Simulation summary

Crystal	Symmetry	Method	Volume per atom [Å^3/atom]
BaAl3	Pmmm	r2SCAN	23.8